According to DFT (r2SCAN), the (10-14) surface plane of rhombohedral LaIn(BO3)2 (#148) has a surface energy of 0.76 J/m2.
At the DFT (r2SCAN) level, the (12-30) surface plane of hexagonal Dy3GaSn4 (#174) shows a surface energy of 0.79 J/m2.